DFT results

Al3Ag2 (space group I4/mmm) / optB88-vdW / density of states within about 0.2 eV of the Fermi level 0.261 states/eV per atom
InNbHfC (space group P-3m1) / PBEsol / density of states within about 0.2 eV of the Fermi level 0.272 states/eV per atom / shear modulus (Hill average) 106.0 GPa / Young's modulus (Hill average) 259.5 GPa / elastic constant C11 308.8 GPa / elastic constant C12 79.40 GPa / elastic constant C13 89.72 GPa